First-principles data

Task: estimate the HSE06 result for orthorhombic La2Pa2Se7 (Imm2, #44).
Answer: calculated minimum direct band gap 0.79 eV

Q: What does HSE06 give for triclinic C4H5ON2Br (P-1, #2)?
A: The calculated minimum direct band gap is 5.05 eV and the calculated Eg (with SOC) is 5.05 eV.

Task: estimate the HSE06 result for monoclinic RbCaCuH4 (P21/m, #11).
Answer: calculated minimum direct band gap 3.78 eV and calculated Eg (with SOC) 3.69 eV

Q: What does HSE06 give for tetragonal Na2FeF6 (I4/mmm, #139)?
A: The calculated minimum direct band gap is 1.81 eV.